Q: What does PBE+D3(BJ) give for LaYO2I2 (Imma)?
A: The volume is 24.6 Å³/atom.

Q: What does PBE give for high quartz (silicon dioxide) (remark: doubtful: it includes the strain energy of another functional's geometry)?
A: The formation energy is -2.68 eV/atom.
As measured, SiO2 (quartz, P3121) has a formation enthalpy of -217.5 kcal/mol (298 K).

Q: What does PET-OMat-S (machine-learned potential) give for neutral antisite Pb on the Si sublattice (Pb(Si)) (next to 3 Ge and 1 Pb) in SnPb₂Si₃Ge₆ (P31m, No. 157) (36-atom supercell, referenced to the pure elements)?
A: The formation energy is 0.08 eV.

Task: estimate the PBE result for B27 iron monoboride (0 0 1) (6.0 Å thick film).
Answer: magnetic moment 0.91 μB/atom

Q: What does r²SCAN give for tellurium (Pm-3m, No. 221)?
A: The density of states within about 0.4 eV of the Fermi level is 0.579 states/eV per atom.

Q: What does PET-MAD-S 1.6 (machine-learned potential) give for a two-dimensional (2D) nanosheet of Mo₃Se₂STe₃ (remark: doubtful: the cell and its end members may not have kept one structure)?
A: The energy of mixing from MoSeTe and MoSTe as such sheets is -5.208 meV/atom.

Task: estimate the PBE result for I incorporated on the Se sublattice (I(Se)) (site 1 of 3) in Rb₂GeSe₃ (C2/m, No. 12) (16.7% I substitution) (remark: doubtful).
Answer: net spin moment of the cell 0.447 μB and largest spin moment on one atom 0.085 μB

Q: What does PBE give for a neutral O vacancy (V(O)) (site 1 of 2) in lanthanum aluminum oxide (I4/mcm, No. 140) (40-atom supercell, referenced to the pure elements)?
A: The formation energy is 6.15 eV.

Task: estimate the PBEsol result for a neutral Cd vacancy (V(Cd)) (next to 3 S and 1 Se) in Cd₂SSe (P3m1, No. 156) (simulation box of 36 atoms).
Answer: mean outward shift of the defect site's first shell of neighbours -0.117 Å and largest shift of a host atom 0.270 Å

Task: estimate the HSE06@PBE result for C substituting for N (site 2 of 4) in YAl3N4 (P3m1) (1 in 16).
Answer: calculated widest gap near the Fermi level 1.546 eV, calculated gap between filled and empty levels 1.194 eV, net spin moment of the cell 1 μB and largest spin moment on one atom 0.174 μB

Q: What does PBE give for a neutral C vacancy (V(C)) in 3C-silicon carbide (54-atom supercell, C-rich conditions) (remark: doubtful: it includes the strain energy of another functional's geometry)?
A: The formation energy is 4.36 eV.

Q: What does LDA give for a two-dimensional (2D) nanosheet of 3R-MoSSe (R3m, No. 160) (thickness of 3 layers) (remark: doubtful)?
A: The electron affinity is 5.63 eV.

Task: estimate the PBEsol result for Mn₂SeTe (11-20) (R3m, No. 160) (4.2 Å thick film) (remark: not the ground state).
Answer: electron affinity 4.33 eV

Task: estimate the PBEsol result for Zn₃SSe₂ (1 0 0) (Cmc2₁, No. 36) (11.7 Å thick film).
Answer: mean distance to the nearest neighbour 2.345 Å, distance between the film's outermost nuclei 10.10 Å and shortest distance between two atoms 2.293 Å

Task: estimate the PBE result for GaAlSb₂ (11-20) (R3m, No. 160) (13.2 Å thick film).
Answer: mean distance to the nearest neighbour 2.680 Å, distance between the film's outermost nuclei 11.57 Å and shortest distance between two atoms 2.662 Å

Task: estimate the r²SCAN result for In₂Al₂As₃Sb (Amm2, No. 38).
Answer: volume 27.1 Å³/atom

Task: estimate the r²SCAN result for LaY₃Al₄O₁₂ (Im-3m, No. 229).
Answer: hole mass (harmonic mean over directions) 0.797 m_e and highest zone-centre vibration of the computed cell 813.8 cm⁻¹

Task: estimate the AM05+U result for VSeO₄ (P2₁/c, No. 14).
Answer: largest spin moment on one atom 1.047 μB

Q: What does PET-OMAD-S (machine-learned potential) give for zinc-blende aluminum antimonide?
A: The shear modulus (Hill average) is 29.35 GPa, the Young's modulus (Hill average) is 73.01 GPa, the elastic constant C11 is 74.40 GPa, the elastic constant C12 is 34.00 GPa, the elastic constant C44 is 37.71 GPa and the Poisson's ratio (Hill average) is 0.244.
When it is measured, the shear modulus is 31.1 GPa (zincblende, isotropic polycrystal average), the Young's modulus is 83 GPa (polycrystal, 298 K), the C11 is 89.4 GPa (cubic ZnS structure), the C12 is 43.4 GPa (cubic), the C44 is 41.6 GPa (300 K) and the Poisson's ratio is 0.26 (polycrystal, 298 K).

Q: What does PBEsol give for CoCuAl₃ (11-20) (P3m1, No. 156) (6.1 Å thick film)?
A: The mean distance to the nearest neighbour is 2.407 Å, the distance between the film's outermost nuclei is 4.238 Å and the shortest distance between two atoms is 2.326 Å.

Task: estimate the PBE+D3(BJ) result for a sheet of PdPtAsI (R3m) (3 layers).
Answer: density of states within about 0.2 eV of the Fermi level 0.424 states/eV per atom

Task: estimate the LDA result for lithium gallium oxide (0 0 1) (I4₁/amd, No. 141) (4.3 Å thick film).
Answer: electron affinity 5.24 eV

Q: What does WC give for L10 NiFe (1 1 0) (P4/mmm, No. 123) (5.2 Å thick film)?
A: The magnetic moment is 1.77 μB/atom.

Task: estimate the PBE result for Li₃NbTe₃S (R3m, No. 160).
Answer: formation energy -0.86 eV/atom